Calculated properties

- Ta2NbMoTe8 [Imm2]: r2SCAN+rVV10 E_f -0.41 eV atom⁻¹
- Ag5Zn [No. 189]: DFT-r2SCAN E_f -0.01 eV atom⁻¹
- MgCoP2O7 [No. 2]: r2SCAN+U E_f -2.46 eV atom⁻¹
- MgSc6Se8 [No. 225]: DFT-r2SCAN E_f -1.84 eV atom⁻¹
- SrCoP [No. 129]: r2SCAN+rVV10 E_f -0.81 eV atom⁻¹
- La2Au2Zn15 [No. 166]: DFT-r2SCAN E_f -0.34 eV atom⁻¹
- Rb3Ca(AsO4)2 [No. 12]: DFT-r2SCAN E_f -1.94 eV atom⁻¹
- Ni2PdGe2 [No. 6]: DFT-r2SCAN E_f -0.28 eV atom⁻¹
- SrAg3Zn2 [No. 63]: DFT-r2SCAN E_f -0.21 eV atom⁻¹
- NbRu2Zn [No. 225]: DFT-r2SCAN E_f -0.33 eV atom⁻¹
- ZrGa2Al6 [C2/m]: DFT-r2SCAN E_f -0.15 eV atom⁻¹
- Cr2Ni5Rh2 [C2/m]: DFT-r2SCAN E_f 0.02 eV atom⁻¹
- Co5IrAl6 [No. 65]: DFT-r2SCAN E_f -0.62 eV atom⁻¹
- Li8PoO6 [No. 148]: DFT-r2SCAN E_f -1.83 eV atom⁻¹
- ZrRu2Si2 [No. 139]: DFT-r2SCAN E_f -0.84 eV atom⁻¹
- Ba2Pt2In3 [No. 12]: DFT-r2SCAN E_f -0.75 eV atom⁻¹